DFT results

Task: estimate the PBEsol result for a ZrWN2(11-20) slab (P-6m2) (film thickness 3.6 Å).
Answer: density of states within about 0.2 eV of the Fermi level 0.530 states/eV per atom